## Zr$_2$Ti$_4$GeAs$_2$ in Amm2, +3% equibiaxial strain in (001)
PET-MAD-S 1.6 (machine-learned potential) results
cell volume per atom: 18.3 Å³ per atom

## NaIn3Sb2Te2 in P-4m2
PBEsol results
wavenumber of the lowest-lying optical phonon at the Brillouin zone centre (negative if imaginary): 27.35 cm-1

## Y$_2$OsNiGe$_4$ in Amm2
PBEsol results
wavenumber of the lowest-lying optical phonon at the Brillouin zone centre (negative if imaginary): 39.44 cm-1

## NbPt3 in P21/m, at 15 GPa
HSE06 results
theoretical band-gap energy: 0.00 eV

## MoSeTe in Cm, -1.5% equibiaxial strain in (100)
rev-vdW-DF2 results
energy relative to the unstrained structure: 6.072 meV/atom
avg. in-plane stress (+ = tension): -2.792 GPa

## CaBi$_2$S$_4$ in R-3m
LDA (VWN) results
electron effective mass m*: 0.26 m0

## BiVCl6 in R-3
AM05 results
magnetic moment: 0.25 μB per atom

## Ti$_6$Co$_5$Ir in Immm, -2% [010] uniaxial strain
r2SCAN results
average DOS within approximately ±0.4 eV of the Fermi level: 0.639 states/eV per atom
spin polarization ratio near the Fermi energy: 64.64 %
largest single-site spin moment (m$_{max}$): 1.455 Bohr magnetons
energy relative to the unstrained structure: 3.774 meV/atom
tension-positive uniaxial stress: -4.494 GPa